Computed values

Compound & Space group & Case & Theory & Remark & Substitutional energy [eV] \\
\hline
Ba3SrNb2O9 & P-3m1, #164 & substitutional Lu impurity at the Ba site (12-fold site), substitution level 1/9 & mBEEF & doubtful: it includes the strain energy of another functional's geometry & 2.27 \\